Calculated properties

formula; space group; case; method; result
Al4Se4TeS; Pmm2; -; r²SCAN; longest distance from Al to its first shell of neighbours 2.556 Å
monoclinic Mg3Al2P4; C2/c, #15; P = 6 GPa; HSE06; "longest distance from Al to its first shell of neighbours 2.352 Å; change in volume -8.844 %"
monoclinic BaAl4O7; C2/c, #15; uniaxial [001] strain of +3.6%; HSE06; "longest distance from Al to its first shell of neighbours 1.825 Å; mean transverse strain -0.838 %"
orthorhombic Ba3GeAlSn2; Imm2, #44; -; r²SCAN; longest distance from Al to its first shell of neighbours 2.732 Å
orthorhombic Zr3AlO; Cmcm, #63; (001) biaxial strain, ε = +1.5%; r²SCAN; "longest distance from Al to its first shell of neighbours 2.927 Å; strain normal to the (001) plane -1.135 %"
orthorhombic Ag3Au5Al6; Amm2, #38; P = 10 GPa; r²SCAN; "longest distance from Al to its first shell of neighbours 3.347 Å; change in volume -6.885 %"
Al3GaO4; C2; +1% biaxial strain in the (001) plane; HSE06; "longest distance from Al to its first shell of neighbours 2.015 Å; strain normal to the (001) plane -0.092 %"
monoclinic Al2Se5; C2/m, #12; P = 3 GPa; r²SCAN+D3(BJ); "longest distance from Al to its first shell of neighbours 2.425 Å; change in volume -9.545 %"
Fe2AlB2 MAB phase; -; (001) biaxial strain, ε = +2.4%; PBEsol; "longest distance from Al to its first shell of neighbours 2.328 Å; strain normal to the (001) plane -2.144 %"
orthorhombic CoAl2SO8; Cmmm, #65; (001) biaxial strain, ε = +1.6%; HSE06; "longest distance from Al to its first shell of neighbours 2.056 Å; strain normal to the (001) plane -0.631 %"
orthorhombic IrCuAl2; Cmme, #67; uniaxial [010] strain of -1.6%; r²SCAN; "longest distance from Al to its first shell of neighbours 3.124 Å; mean transverse strain 0.391 %"
Au8Zn2Al; C2/m; -3% biaxial strain in the (100) plane; r²SCAN; "longest distance from Al to its first shell of neighbours 3.314 Å; strain normal to the (100) plane 5.440 %"
Al3B4P5As2; Imm2; -1.5% biaxial strain in the (010) plane; r²SCAN; "longest distance from Al to its first shell of neighbours 2.359 Å; strain normal to the (010) plane 0.802 %"
orthorhombic Ag2Al; Pmmn, #59; (001) biaxial strain, ε = -1.5%; r²SCAN; "longest distance from Al to its first shell of neighbours 2.923 Å; strain normal to the (001) plane 1.498 %"
monoclinic Al2SSe2; Cc, #9; uniaxial [001] strain of +1%; HSE06; "longest distance from Al to its first shell of neighbours 2.443 Å; mean transverse strain -0.227 %"
orthorhombic Ti6W5Al; Immm, #71; uniaxial [100] strain of +1.5%; r²SCAN; "longest distance from Al to its first shell of neighbours 3.204 Å; mean transverse strain -0.489 %"